Crystal	Method	Remark	Si–V pair migration energy along [11̄0] (W sites) [eV]	Si–V pair migration energy along [221̄] (W sites) [eV]	Diffusion barrier of the Si interstitial or interstitialcy along [11̄0] [eV]
Si diffusion along the Σ9 (114)[1-10] symmetric tilt grain boundary in bcc W	DFT-PBEsol	the same calculation in r2SCAN missed its lab check	1.97	3.02	1.53